Calculated properties

Crystal  System  Method  Remark  Nuclear quadrupole coupling constant C_Q of ⁶⁷Zn [MHz]  Electric-field-gradient (EFG) asymmetry η
amorphous InGaZnO4 of low density (5.53 g/cm³)  Zn atom (bonded to 4 O; 2.66 Å from the defect) at interstitial H (charge -1; as H on metal; nearest metals In at 1.7 Å, Zn at 2.7 Å, In at 2.7 Å, Zn at 3.9 Å and Ga at 3.9 Å)  r2SCAN meta-GGA  such values missed their lab check; a learned potential made the glass; usually not the lowest form at this charge; includes a lasting rearrangement of the glass  32.8  0.56